First-principles data

| crystal | system | functional | remark | result |
|---|---|---|---|---|
| In-Ga-O in the amorphous phase (In:Ga at. ratio 1:5) | Ga atom (bonded to 4 O; to 5 O without the defect; 2.14 Å from the defect) at an O vacancy with two H 3.9 and 4.1 Å away (charge 0; as two H on metals; the missing O was bonded to 3 Ga; the metals nearest to the vacant site are Ga at 2.1 Å, Ga at 2.1 Å, Ga at 2.8 Å, Ga at 2.9 Å and Ga at 2.9 Å) | r2SCAN | such values missed their lab check; a learned potential made the glass; includes a lasting rearrangement of the glass | nuclear quadrupole coupling constant C_Q of ⁷¹Ga -20.3 MHz; quadrupolar asymmetry 0.53 |
| amorphous In-Ga-Zn oxide (In:Ga:Zn = 1:4:1) | Ga atom (bonded to 4 O; 2.55 Å from the defect) at interstitial H (charge -1; as a hydroxyl; nearest metals Ga at 2.5 Å, Ga at 2.5 Å, Ga at 2.7 Å, Ga at 2.9 Å and Zn at 2.9 Å) | HSE06 on r2SCAN geometries | such values missed their lab check; a learned potential made the glass; metals trap two of the electrons, and in HSE06 such forms are almost never as stable as charge +1; includes a lasting rearrangement of the glass | nuclear quadrupole coupling constant C_Q of ⁷¹Ga 19.4 MHz |
| amorphous In-Ga-Zn-O (In:Ga:Zn = 2:3:1) | Ga atom (neighbours O at 1.91, 1.92 and 2.04 Å; H at 1.53 Å; nearest metal Ga at 3.15 Å; 1.53 Å from the defect) at an O vacancy with one H 2.5 Å away (charge -1; as H on metal; the missing O was bonded to 2 Ga and 1 Zn; the metals nearest to the vacant site are Ga at 1.4 Å, Zn at 1.6 Å, Ga at 2.9 Å, Ga at 3.4 Å and Zn at 3.4 Å) | LAK on r2SCAN geometries | such values missed their lab check; a learned potential made the glass; metals trap two of the electrons, and in HSE06 such forms are almost never as stable as charge +1; the sign means little, as η is near 1 | nuclear quadrupole coupling constant C_Q of ⁷¹Ga -33.1 MHz; quadrupolar asymmetry 0.93 |
| amorphous Ga2O3 | Ga atom (bonded to 5 O; 3.88 Å from the defect) at an O vacancy holding one H (charge +1; as H on metal; the missing O was bonded to 3 Ga; nearest metals Ga at 1.6 Å, Ga at 2.8 Å, Ga at 3.0 Å, Ga at 3.1 Å and Ga at 3.3 Å) | r2SCAN | such values missed their lab check; a learned potential made the glass | nuclear quadrupole coupling constant C_Q of ⁷¹Ga -7.4 MHz; quadrupolar asymmetry 0.44 |
| Ga-Zn-O in the amorphous phase (Ga:Zn at. ratio 5:1) | Ga atom (bonded to 4 O; 3.77 Å from the defect) at an O vacancy with one H 3.9 Å away (charge -1; as H on metal; the missing O was bonded to 2 Ga and 2 Zn; the metals nearest to the vacant site are Ga at 1.4 Å, Ga at 1.7 Å, Ga at 2.1 Å, Ga at 3.0 Å and Ga at 3.6 Å) | LAK on r2SCAN geometries | such values missed their lab check; a learned potential made the glass; metals trap two of the electrons | nuclear quadrupole coupling constant C_Q of ⁷¹Ga 14.7 MHz |